Computed values

Crystal & Symmetry & Functional & Result \\
\hline
Ti$_3$Zr$_2$Hf$_2$ & C2/m & DFT-r2SCAN & Hf 5d orbital occupancy per atom 3.1; normalized first moment of the occupied Hf 5d projected density of states about E$_F$ -1.57 eV; Zr 4d orbital occupancy per atom 3.3; normalized first moment of the occupied Zr 4d projected density of states about E$_F$ -1.47 eV; Ti 3d orbital occupancy per atom 2.8; normalized first moment of the occupied Ti 3d projected density of states about E$_F$ -1.15 eV \\
SnZnCs$_2$ & Cmcm & DFT-r2SCAN & conduction-band effective mass 0.73 mₑ \\
Sc5Fe & C2/m & DFT-r2SCAN & stiffness matrix element C$_{46}$ -2.2 GPa \\
NiMn$_2$Ti$_3$P$_6$O$_{24}$ & R3 & r2SCAN+U shifted to the HSE06 gap & n$_∞$ 1.82; electronic part of the relative permittivity (ε$_{el}$) 3.29; RI at 589 nm 1.86; long-wavelength birefringence 0.027; birefringence at 589 nm 0.028; Abbe number 23 \\
Mn3Au7 & C2/m & DFT-r2SCAN & N(E$_F$) with SOC 0.37 per eV per atom \\
Ni$_2$Y$_4$C$_5$ & Pmm2 & DFT-r2SCAN & ε$_1$ at 633 nm 4.0; ε″(633 nm) 15 \\
TmBO3 & C2/c & DFT-r2SCAN & conduction-band density-of-states effective mass 2.1 mₑ; effective conduction band density of states (300 K) 7.4e+19 per cm³; gap to the next-higher conduction band 0.17 eV; m$_h$* 3.4 mₑ; hole DOS mass m$_{dh}$ 7.4 mₑ; valence-band effective DOS at 300 K 5.1e+20 per cm³ \\
GaZnTi$_6$ & Pm$\bar{3}$ & DFT-r2SCAN & heat of formation -0.2 eV atom⁻¹ \\